| formula | symmetry | case | method | result |
|---|---|---|---|---|
| monoclinic WNb5 | C2/m, #12 | lattice fixed to that of WMo5 | r²SCAN | lowest optical phonon frequency at Γ (imaginary shown as negative) 151.4 cm^-1 |
| RbLaS2 | R3m | - | vdW-DF-C09 | ΔEf -2.12 eV atom⁻¹ |